[GW (G₀W₀@r²SCAN)] Zr8Sc2O19 (P-4m2, no. 115): computed band-gap energy = 4.73 eV